At the PBEsol+SOC level, FrLi3S2 [P-3m1] shows a volume of 31.8 Å³/atom.

According to HSE, AlCo7 [Fm-3m] has a density of states within about 0.2 eV of the Fermi level of 0.351 states/eV per atom, a spin polarisation near the Fermi level of -33.63 % and a largest spin moment on one atom of 1.768 μB.